Task: estimate the r2SCAN meta-GGA result for an O atom (bonded to 1 In, 1 Ga and 1 Zn; 3.24 Å from the defect) at interstitial H (charge -1; as H on metal; nearest metals Zn at 1.7 Å, Ga at 2.0 Å, Zn at 2.0 Å, Ga at 3.1 Å and Zn at 3.2 Å) in a-In–Ga–Zn–O with cation ratio In:Ga:Zn = 2:1:2 (remark: such values missed their lab check; a learned potential made the glass; usually not the lowest form at this charge).
Answer: C_Q(¹⁷O) 5.15 MHz and quadrupolar asymmetry parameter η$_{Q}$ 0.66

Task: estimate the r2SCAN meta-GGA result for an In atom (bonded to 5 O; 3.67 Å from the defect) at an O vacancy with one H 2.2 Å away (charge -1; as H on metal; the missing O was bonded to 2 In and 1 Zn; the metals nearest to the vacant site are In at 1.6 Å, Zn at 1.7 Å, In at 2.4 Å, Ga at 3.3 Å and In at 3.5 Å) in amorphous In-Ga-Zn oxide (In:Ga:Zn = 3:1:1) (remark: not checked against measurements; a learned potential made the glass; it may ionize in a larger cell; metals trap two of the electrons, and in HSE06 such forms are almost never as stable as charge +1; without the cell's charged background, about 0.2 eV higher per unit of positive charge; with the core hole its sign may differ).
Answer: initial-state chemical shift of the In 1s binding energy from its mean in the defect-free film -0.05 eV and initial-state In 1s core-level shift (CLS) from the same atom's binding energy in the pristine structure 0.07 eV